First-principles data

Calculations on a Cd2 Hg1 Mg2 S5(010) slab (Cm, monoclinic) (d<sub>slab</sub> = 8.2 Å) with DFT-HSE06 yield an electron affinity of 3.78 eV.
With DFT-PBEsol, we obtain for a Br6 Rb2 Te1(101) slab (I4/m, tetragonal) (d<sub>slab</sub> = 12.4 Å) an electron affinity of 4.06 eV.
Calculations on a Cd3 O2 S1(010) slab (Cc, monoclinic) (d<sub>slab</sub> = 17.0 Å) with r2SCAN+rVV10 yield an electron affinity of 5.34 eV.
With DFT-r2SCAN, we obtain for a (110) surface slab of O4 Ti1 Zr1 (t<sub>film</sub> ≈ 7 Å, surface ∥ parent {100}_tet, S replacing the outermost O) an electron affinity of 5.89 eV.
Calculations on the (100) surface of SrO2 (Immm) (6.3 Å film) with HLE17 yield an electron affinity of 1.95 eV.
Calculations on a free-standing 2D crystal of Bi2 S1 Sb4 Te8 (Cm, monoclinic) (thickness of 2 layers) with SCAN+rVV10 yield an electron affinity of 4.56 eV.
Calculations on an anticotunnite Li<sub>2</sub>S(010) slab (d<sub>slab</sub> = 5.6 Å) with DFT-PBEsol yield an electron affinity of 2.18 eV.
With PBEsol+D3(BJ), we obtain for a (110) surface slab of Bi3 S6 Sb1 (about 8 Å thick, orientation given in the ordered crystal's axes, with tellurium in place of the outermost sulfur) an electron affinity of 4.54 eV.
With DFT (LDA), we obtain for the (10-10) surface of IrAlF6 (R-3) (7.1 Å film) an electron affinity of 6.74 eV.
Calculations on a Br5 Cs2 Mo1 O1(100) slab (I4mm, tetragonal) (d<sub>slab</sub> = 15.0 Å) with DFT-PBEsol yield an electron affinity of 4.86 eV.
Calculations on an O3 Sr1 Ti1(11-20) slab (R-3, rhombohedral) (d<sub>slab</sub> = 5.4 Å) with DFT-r2SCAN yield an electron affinity of 2.14 eV. Experimentally, O3 Sr1 Ti1 (Pm-3m) has an electron affinity of 3.9 eV.
Calculations on the (010) surface of LiMnF4 (P21/c) (4.6 Å film) with DFT-PBEsol yield an electron affinity of 5.09 eV.
Calculations on a free-standing 2D crystal of B1 O3 Sb1 with DFT-HSE06 yield an electron affinity of 1.72 eV.
Calculations on a free-standing 2D crystal of Hf2 S3 Se1 (P-3m1, trigonal) (thickness of 2 layers) with DFT (LDA) yield an electron affinity of 5.61 eV.
Calculations on an As1 B1 Si2(110) slab (I-42d, tetragonal) (d<sub>slab</sub> = 3.6 Å) with PBEsol+D3(BJ) yield an electron affinity of 4.45 eV.
With DFT-r2SCAN, we obtain for a La1 Lu1 O3(10-11) slab (R-3, rhombohedral) (d<sub>slab</sub> = 9.6 Å) an electron affinity of 0.84 eV.
Calculations on a cubic K<sub>2</sub>GeF<sub>6</sub>(110) slab (d<sub>slab</sub> = 8.7 Å) with GAM yield an electron affinity of 2.18 eV.
With DFT-PBEsol, we obtain for a Cr1 Mn1 O6 Y2(010) slab (P2<sub>1</sub>/c, monoclinic) (d<sub>slab</sub> = 5.6 Å) (remark: not the ground state) an electron affinity of 3.67 eV.
Calculations on the (100) surface of In4AlPSb4 (Imm2) (6.7 Å film) with r2SCAN+SOC yield an electron affinity of 4.42 eV.
Calculations on a monoclinic InTaO<sub>4</sub>(001) slab (d<sub>slab</sub> = 5.2 Å) with HSEsol yield an electron affinity of 3.73 eV.
Calculations on a Mg1 Se4 Te1 Zn4(010) slab (Cm, monoclinic) (d<sub>slab</sub> = 4.1 Å) with DFT-HSE06 yield an electron affinity of 2.94 eV.
With DFT (LDA), we obtain for a free-standing 2D crystal of S4 Sn1 Zr1 (P2<sub>1</sub>/m, monoclinic) (thickness of 2 layers) an electron affinity of 5.67 eV.
With HISS, we obtain for the (110) surface of Sc2CrF8 (C2/m) (5.1 Å film) an electron affinity of 2.44 eV.
With HSEsol, we obtain for an As1 Fr1 H1(010) slab (C2/m, monoclinic) (d<sub>slab</sub> = 11.5 Å) an electron affinity of 1.69 eV.
With DFT-HSE06, we obtain for the (101) surface of Rb2TeBr4I2 (I4/m) (12.7 Å film) an electron affinity of 3.72 eV.
With vdW-DF2, we obtain for an Ag2 Ca1 S4 Sn1(100) slab (I-42m, tetragonal) (d<sub>slab</sub> = 15.3 Å) an electron affinity of 4.86 eV.
With DFT-PBEsol, we obtain for an As5 Ga4 In1(100) slab (I-4m2, tetragonal) (d<sub>slab</sub> = 6.1 Å) an electron affinity of 4.82 eV.
With r2SCAN+D3(BJ), we obtain for a sheet of Bi5SbS3Te6 (Cm) (2 layers) (remark: doubtful) an electron affinity of 4.39 eV.
Calculations on an As2 Cs2 In2 O1(010) slab (C2/m, monoclinic) (d<sub>slab</sub> = 4.3 Å) with DFT-r2SCAN yield an electron affinity of 1.55 eV.
With DFT-HSE06, we obtain for an As2 In3 P1(100) slab (Imm2, orthorhombic) (d<sub>slab</sub> = 4.3 Å) an electron affinity of 3.28 eV.
Calculations on an Al3 In1 Sb4(010) slab (Cm, monoclinic) (d<sub>slab</sub> = 6.6 Å) with HSE12 yield an electron affinity of 4.59 eV.
With HISS+SOC, we obtain for an Ag1 Br6 Cs2 Cu1(100) slab (I4/mmm, tetragonal) (d<sub>slab</sub> = 11.1 Å) an electron affinity of 5.85 eV.